DFT results

With r2SCAN, we obtain for Mn$_2$Pd$_5$Al in Pbam a bulk modulus of 159 GPa.

Calculations on LiRh$_3$O$_6$ in Pnma with r2SCAN yield a bulk modulus of 163 GPa.